LiNa₂SSe₃Ta (Cm) by sX-LDA (remark: doubtful: it includes the strain energy of another functional's geometry) => E_mix (ref. Li₃TaSSe₃ and Na₃TaSSe₃, both R3m) -3.051 meV atom⁻¹
B₂NP (P4̄m2), under uniaxial strain of -1% in the [001] direction by r²SCAN => length of lattice vector a 2.908 Å, c 4.095 Å, ρ 3.194 g/cm3, average nearest-neighbor distance 1.735 Å, shortest B–neighbor distance in the first coordination shell 1.686 Å, longest B bond length in the first coordination shell 1.881 Å
CoCuSi₂Sr₂ (P4̄m2) by HSE06 (remark: doubtful: it includes the strain energy of another functional's geometry) => E_form -0.31 eV atom⁻¹
BaIn₂Mg (Fm3̄m) by SevenNet-0 (machine-learned potential) (remark: without LO-TO splitting) => maximum zone-center phonon frequency (no LO-TO splitting) 110 cm-1
ZrCuAl (P63/mmc), on the lattice of TiCuAl by r²SCAN => product of resistivity and electron mean free path along the c direction 3.833 10⁻¹⁶ Ω m²
AcNaSe₂Sr₂Te₂ (P2/m), uniaxially strained by +3% along [010], zero transverse strain by PBEsol => energy relative to the unstrained structure 6.400 meV atom⁻¹, σ (uniaxial, tension positive) 2.040 GPa
Cu₃Ta (Pm3̄m) by SevenNet-l3i5 (machine-learned potential) => VRH shear modulus G 43.36 GPa, Young's modulus E in the Hill approximation 118.9 GPa, elastic stiffness coefficient c11 192.3 GPa, elastic stiffness coefficient c12 135.1 GPa, elastic stiffness coefficient c44 57.30 GPa, ν_VRH 0.371
CuAu-ordered copper aluminium diselenide, under uniaxial strain of -0.8% in the [110] direction by HSE06+D3 => mean strain normal to the load axis 0.323 %